Formula & System & Functional & Remark & Result \\
\hline
dimer-reconstructed Si(100)-(2×1) surface with each dimer atom capped by one F & etch step F2(g) → F (on a further Si) + F (on the site's own Si and its neighbour Si), with the surface's Si-Si parted (the first reaction of F2 near the Si-O back bond of (*O)(*Si)(*SiF)SiF; O inserted in one of its back bonds), in-plane supercell area: 1.18 nm2 & r²SCAN+rVV10 & - & zero-point correction to the activation barrier from the adsorbed state -0.01 eV; difference in zero-point vibrational energy between the transition state and the separated reactants 0.01 eV; change in zero-point energy on adsorption, before reaction 0.02 eV; change in zero-point energy from the separated reactants to the product 0.06 eV \\
amorphous SiO$_2$ with 4.1 OH groups per square nanometer & reaction O-H* + (O)2BCl* → (O)3B* + HCl (later ligand exchange; following O-H* + BCl3 → O-BCl2* + HCl and then O-H* + O-BCl2* → (O)2BCl* + HCl; the grafted B is bonded to two O of the surface), 1.45 nm² simulation cell & r²SCAN+rVV10 & one patch of a glass that a learned potential made & zero-point contribution to the forward activation energy, from the start of the path -0.12 eV \\